Simulation summary

Si, Cd_Si defect, charge 0, spin 1, about C3v symmetry, nucleus: Si with 4 Si at 2.36 Å, 3.73 Å from the atom with the most spin, mean of 6 alike / DD-PBE0 on HSE06 geometries (remark: the ground state is unsure; the isotropic part lacks core polarization) / isotropic ²⁹Si hyperfine coupling a -7.44 MHz / axial ²⁹Si hyperfine coupling b (A∥ = a + 2b) -2.37 MHz